Simulation summary

SnBi₂SeS₂ (space group Immm, no. 71) by DFT (PBE) (remark: doubtful: the cell and its end members may not have kept one structure) => energy of mixing from SnBi2Se3 and SnBi2S3 in the Immm structure 8.670 meV/atom